First-principles data

S substituting for Cl in Cs2AgYCl6 in I4/mmm (1 in 18) was studied in PBEsol, where its substitution energy equals 2.82 eV. Within SCAN, a Ge-for-Al substitution in MgInAlO4 in Imma (1/4 substitution) (remark: doubtful: it includes the strain energy of another functional's geometry) is found to have a substitution energy of 5.79 eV. A Se-for-N substitution (site 2 of 4) in ordered Ta0.5Nb0.5N in Pmm2 (1/12 substitution) was studied in MACE-MPA-0 (machine-learned potential), where its substitution energy equals 4.50 eV. A Mg-for-Al substitution (site 2 of 2) in ordered Ga0.5Al0.5As in R3m (1/8 substitution) was studied in PBE, where its substitution energy equals 0.75 eV. A P-for-Se substitution (site 1 of 4) in ordered In0.75Ga0.25Se in P3m1 (1/16 substitution) was studied in r²SCAN+D4 (remark: doubtful: it includes the strain energy of another functional's geometry), where its substitution energy equals 1.89 eV. Within PET-OMat-S (machine-learned potential), a Fe-for-Cr substitution (7-fold site) in Cr5Te8 in C2/m (1/10 substitution) is found to have a substitution energy of 0.62 eV. Within optB88-vdW, a Zr-for-Sr substitution in SrAg2 in Imma (1/8 substitution) (remark: doubtful: it includes the strain energy of another functional's geometry) is found to have a substitution energy of 2.33 eV. Within PBE+D3, a P-for-C substitution (site 4 of 6) in SnSi5C6 in Cm (1/12 substitution) is found to have a substitution energy of 2.47 eV. A N-for-C substitution (next to 1 Si) in ZrSiC2 in R3m (+3.6% biaxial strain in the (0001) plane (indexed on the ordered cell), 1 in 14) was studied in LDA (remark: doubtful: it includes the strain energy of another functional's geometry), where its substitution energy equals -3.23 eV. An As-for-P substitution in HfPN3 in Amm2 (1/6 substitution) was studied in LDA (remark: doubtful: it includes the strain energy of another functional's geometry), where its substitution energy equals 2.58 eV. Within r2SCAN, Nb substituting for W in WO3 in Pmmn (under -1% of biaxial strain in the (100) plane, 1 in 8) is found to have a substitution energy of 0.27 eV. N substituting for C (next to 4 V and 2 Zr) in ZrVC2 in P4/mmm (1 in 16) was studied in PBE (remark: doubtful: it includes the strain energy of another functional's geometry), where its substitution energy equals -2.19 eV. A Si-for-P substitution (site 1 of 3) in NaGe3P3 in Pmc21 (1/12 substitution) was studied in PBEsol (remark: doubtful: it includes the strain energy of another functional's geometry), where its substitution energy equals 1.29 eV. Cd substituting for Ga in In3GaO6 in R3 (1 in 4) was studied in PBE, where its substitution energy equals 3.55 eV. Within PBE, a substitutional As impurity in C in R-3m (doped at 1 in 32, biaxially strained by +0.5% in the (111) plane) (remark: doubtful: it includes the strain energy of another functional's geometry) is found to have a substitution energy of 9.93 eV. Within r2SCAN, a Pd-for-Pt substitution in PtNiAl2 in I4/mmm (1/8 substitution) is found to have a substitution energy of 0.45 eV. As substituting for Te in cinnabar CdTe in P3121 (1 in 12) was studied in PET-OMat-S (machine-learned potential), where its substitution energy equals 1.03 eV. A N-for-O substitution in ordered Sr0.5Ca0.5O in R-3m (1/14 substitution) was studied in SevenNet-l3i5 (machine-learned potential), where its substitution energy equals 5.45 eV. B substituting for C (site 2 of 3) in Ti8C5 in R-3m (1 in 10) was studied in r2SCAN, where its substitution energy equals 1.33 eV. A Bi-for-Ge substitution in ordered Si1.5Ge0.5C in P3m1 (1/4 substitution) was studied in PBE+D3(BJ) (remark: doubtful), where its substitution energy equals 2.45 eV. Within LDA, a Te-for-S substitution (site 2 of 2) in Mg3S2Se in P3m1 (1/8 substitution) is found to have a substitution energy of 1.59 eV. Within PBEsol, a Te-for-Sb substitution in ordered In0.5Al0.5As0.5Sb0.5 in P3m1 (1/9 substitution) (remark: doubtful: it includes the strain energy of another functional's geometry) is found to have a substitution energy of -0.12 eV. Within LDA, a Hf-for-Y substitution (site 1 of 2) in Y2Ni2SiTe in R3m (1/8 substitution) is found to have a substitution energy of 0.54 eV. Within PET-MAD-S 1.6 (machine-learned potential), a Ge-for-In substitution in InN in F-43m (1/16 substitution) is found to have a substitution energy of -0.70 eV. Within PBE, a substitutional As impurity in trigonal Se (1/27 substitution) (remark: doubtful) is found to have a substitution energy of 0.19 eV. Within r2SCAN, a substitutional In impurity in β-tin Si (1/48 substitution) is found to have a substitution energy of 0.52 eV. A Rb-for-K substitution in KO3Cl phase II in R3m (1/7 substitution) was studied in r2SCAN (remark: doubtful: it includes the strain energy of another functional's geometry), where its substitution energy equals -0.02 eV. A S-for-N substitution (next to 6 Nb) in ordered Ta0.25Nb0.75N in P-6m2 (1/16 substitution) was studied in PET-OMat-S (machine-learned potential), where its substitution energy equals 2.46 eV. A Sn-for-Si substitution in NaAlSi in Cmme (doped at 1 in 8, biaxially strained by -1% in the (110) plane) was studied in PET-OMat-S (machine-learned potential), where its substitution energy equals 0.05 eV. A N-for-S substitution in 2H-WS2 (doped at 1 in 16, biaxially strained by +2% in the (0001) plane) was studied in PET-MAD-S 1.6+D3(BJ) (machine-learned potential), where its substitution energy equals 1.65 eV. Within rVV10, Cr substituting for W (next to 4 Mo and 4 W) in W3Mo4 in R3m (1 in 12) (remark: doubtful: it includes the strain energy of another functional's geometry) is found to have a substitution energy of 0.32 eV. Within LDA, an Ag-for-Mg substitution (site 2 of 2) in ordered Mg2Ge0.5Sn0.5O4 in P3m1 (1/8 substitution) is found to have a substitution energy of 6.45 eV.